Sc4BAs2 [I4/mmm]
functional: r²SCAN
formation energy: -1.0 eV/atom

SrCo2SiGe [I4mm]
functional: MACE-MPA-0 (machine-learned potential)
formation energy: -0.5 eV/atom

YZr2Ge4 [Immm]
functional: r²SCAN
formation energy: -0.7 eV/atom

barium strontium zinc phosphide BaSrZnP2 [Cmc2_1]
functional: PBEsol+D3(BJ)
remark: doubtful: it includes the strain energy of another functional's geometry
formation energy: -1.0 eV/atom

ordered Cd0.5Hg0.5S0.25Te0.75 [P3m1]
functional: HSE
formation energy: -0.4 eV/atom

Pb2HgSnS4 [R-3m]
functional: GGA-PBEsol
formation energy: -0.4 eV/atom

Al7N5P2 [R3m]
functional: PET-OMat-S (machine-learned potential)
formation energy: -1.0 eV/atom

ordered Ba0.8Ca0.2O [I4/m]
functional: GGA-PBEsol
formation energy: -2.7 eV/atom